First-principles data

ordered ZnTe0.125Se0.875 in #216, Zn-site Er (Er_Zn), site 16e at 0.62 0.62 0.62, in the growth that favours it most by r2SCAN with HSE06 band edges => E_f(q = +1, EF = E_VBM) -0.16 eV, E_f(q = 0, EF = E_VBM) 1.95 eV
ZnInGeAs3 in #8, Zn-site Al (Al_Zn), in the growth that favours it most by r2SCAN+rVV10 with HSE06 band edges (remark: further charges may be stable) => E_f(q = +1, EF = E_VBM) -0.13 eV, E_f(q = 0, EF = E_VBM) 0.17 eV
CdGa4P4S in R3m, In on Cd's site, in the growth that favours it most by r2SCAN with HSE06 band edges (remark: further charges may be stable) => E_f(q = +1, EF = E_VBM) -0.92 eV, E_f(q = -1, EF = E_VBM) 3.03 eV
Cs5BiMo4O16 in C2/c, Sn on Bi's site, in the growth that favours it most by r2SCAN with HSE06 band edges => E_f(q = +1, EF = E_VBM) -2.49 eV, E_f(q = 0, EF = E_VBM) 1.23 eV, E_f(q = -1, EF = E_VBM) 3.72 eV